{"formula": "diamond cubic Si", "sg": "Fd-3m", "case": "Bi on Si's site next to a vacancy of Si, charge 0, spin 1/2, about Cs symmetry", "xc": "r²SCAN on HSE06 geometries", "remark": "the ground state is unsure; may be spin-contaminated", "integrated spin density summed over all Bi sites [electrons]": 0.00, "integrated spin density summed over all Si sites [electrons]": 1.00}
{"formula": "cubic yttrium sesquioxide", "case": "yttrium-site bismuth, -3 charge state, spin-1/2, at the Y site with 6 O neighbors at an average distance of 2.28 Å, near-C1 symmetry", "xc": "PBEsol on HSE06 geometries", "remark": "this charge is never the stable one", "integrated spin density summed over all Bi sites [electrons]": 0.44, "integrated spin density summed over all O sites [electrons]": 0.41, "integrated spin density summed over all Y sites [electrons]": 0.15}